compound, space group, theory, result
Pt3Ni2Ag, P4/mmm, PET-OMat-S (machine-learned potential), volume 14.4 Å³/atom
Ag2LiSbTe4, I-42m, r²SCAN+SOC, energy of formation -0.24 eV/atom